DFT (LDA) gives the (001) surface plane of AlGaP<sub>2</sub> (Pmmn) (d<sub>slab</sub> = 21.6 Å) a work function of 5.11 eV.
DFT (LDA) predicts that a freestanding sheet of CdI2-type PtSe<sub>2</sub> (5 ML) has a work function of 5.00 eV.
DFT (r2SCAN) gives the (001) surface plane of MoAl<sub>12</sub> (Im-3) (d<sub>slab</sub> = 11.3 Å) a work function of 4.10 eV.
DFT-PBE predicts that the (0001) surface of Zr3CN (R-3) (21.1 Å film) has a work function of 4.14 eV.